Computed values

formula; space group; system; theory; remark; result; expt.
CuBiSe2; Pnma; conduction electrons; HSE06 + SOC; -; "thermoelectric power at 900 K and a carrier density of 1e+18 cm⁻³ -242 μV K⁻¹; thermoelectric power at 900 K and a carrier density of 1e+19 cm⁻³ -478 μV K⁻¹; thermoelectric power at 900 K and a carrier density of 1e+20 cm⁻³ -342 μV K⁻¹; thermoelectric power at 900 K and a carrier density of 1e+21 cm⁻³ -156 μV K⁻¹"; -
Bi2GdO4I; P4/mmm; T = 300 K; DFT-r2SCAN; -; "median v_g (heat carriers, lowest-κ direction) 1.5 km s⁻¹; τ_median of heat carriers along the axis of smallest κ 43 ps"; -
GaBiSr2S5; Cmc2_1; T = 600 K; r2SCAN+rVV10; -; "median v_g (heat carriers, lowest-κ direction) 1.7 km s⁻¹; τ_median of heat carriers along the axis of smallest κ 11 ps"; -
SnMgN2; I-42d; conduction electrons; r2SCAN + SOC; -; "peak τ-scaled power factor σS²/τ at 300 K 1.6 ×10¹⁰ W/(m K² s); peak τ-scaled power factor σS²/τ at 600 K 4.5 ×10¹⁰ W/(m K² s); peak τ-scaled power factor σS²/τ at 900 K 8.1 ×10¹⁰ W/(m K² s)"; -
xenotime YPO4; -; -; DFT-r2SCAN; -; "optical dielectric constant 3.12; lattice contribution to the permittivity ε_latt 5.48; n 1.77; birefringence 0.101; below-bandgap Fresnel reflectance 0.077; electronic part of the polarisability (α_el) 7.09 Å³ per formula unit"; refractive index = 1.72, size of the birefringence = 0.096 (xenotime)
VNi2AgS4; P-42m; T = 600 K; DFT-r2SCAN; -; "frequency below which phonons contribute 50% of κ_L 29 cm-1; frequency below which phonons contribute 90% of κ_L 87 cm-1"; -
Rh4Mn; I4/m; -; DFT-PBEsol; -; "resistivity ρ_a at T = 300 K 23 μΩ-cm; ρ_c(300 K) 25 μΩ-cm"; -
PdCs2I2Cl4; I4/mmm; -; r2SCAN+rVV10; -; "√⟨u_c²⟩ of Cl at 298 K 0.171 Å; rms thermal displacement of Cl atoms normal to the c axis at 298 K 0.144 Å"; -
LiAsF6; R-3; -; DFT-r2SCAN; -; "√⟨u_c²⟩ of Li at 298 K 0.139 Å; rms thermal displacement of Li atoms normal to the c axis at 298 K 0.141 Å; √⟨u_c²⟩ of As at 298 K 0.092 Å; rms thermal displacement of As atoms normal to the c axis at 298 K 0.099 Å; √⟨u_c²⟩ of F at 298 K 0.128 Å; rms thermal displacement of F atoms normal to the c axis at 298 K 0.131 Å"; -
CdInSbSe; R3m; -; r2SCAN + SOC; The undoped crystal's own electrons and holes change the coefficient by 10 μV/K or more up to 10¹⁸ per cm³ at 300 K, up to 10¹⁹ at 600 K and up to 10²⁰ at 900 K, and the second set's often at heavier doping and lower temperature too. Those values, of which some even have their sign reversed, hang on the gap, and on giving electrons and holes the same relaxation time. r2SCAN usually makes a gap too narrow. HSE06 gives these bands a gap of 0.18 eV; "Seebeck coefficient S (undoped, DOS scattering, 300 K) -83 μV K⁻¹; Seebeck coefficient S (undoped, DOS scattering, 600 K) -71 μV K⁻¹; Seebeck coefficient S (undoped, DOS scattering, 900 K) -67 μV K⁻¹"; -
PtK2; Fm-3m; conduction electrons; HSE06 + SOC; -; "peak τ-scaled power factor σS²/τ at 300 K 12 ×10¹⁰ W/(m K² s); peak τ-scaled power factor σS²/τ at 600 K 34 ×10¹⁰ W/(m K² s); peak τ-scaled power factor σS²/τ at 900 K 65 ×10¹⁰ W/(m K² s)"; -
AgInSeS; Cc; -; r2SCAN+rVV10; -; "% change in a per 1% change in cell volume 0.34; percentage b-axis strain at 1% volumetric strain 0.25; linear strain along c (%) per 1% increase in volume 0.32"; -
ZrMgN2; R-3m; conduction electrons; HSE06 + SOC; -; "peak τ-scaled power factor σS²/τ at 300 K 11 ×10¹⁰ W/(m K² s); peak τ-scaled power factor σS²/τ at 600 K 29 ×10¹⁰ W/(m K² s); peak τ-scaled power factor σS²/τ at 900 K 53 ×10¹⁰ W/(m K² s)"; -
Ba3Ga2Se6; C2/c; -; r2SCAN+rVV10; without LO-TO splitting; highest phonon wavenumber at q = 0 (without LO–TO splitting) 272 cm-1; -
W2Rb3Cl9; P6_3/mmc; -; r2SCAN+U+rVV10; -; "% change in a per 1% change in cell volume 0.29; linear strain along c (%) per 1% increase in volume 0.43"; -
HfCrAgS4; Imma; T = 600 K; DFT-r2SCAN; -; "median mean free path of heat-carrying phonons 22 nm; median phonon group velocity (heat-carrying modes) 2.2 km s⁻¹; median relaxation time of heat-carrying phonons 10 ps"; -